At the BEEF-vdW level, monoclinic ordered Rb₁.₅K₀.₅CuAs (space group Pm, #6) shows an electron effective mass of 0.26 m0.
At the PET-OMat-S (machine-learned potential) level, YRhC (space group P42/mmc) (remark: without LO-TO splitting) shows an ω_max(Γ) of 773 cm⁻¹.
According to PBEsol, rhombohedral ZnLuPO (space group R3̄m, #166) (+1.2% uniaxial strain along [0001]) has an average volume per atom of 15.6 Å³ per atom.
According to r2SCAN+D3(BJ), monoclinic TeSO₄ (space group C2/c, #15) (at 2 GPa) (remark: doubtful) has an electron effective mass of 1.38 m0.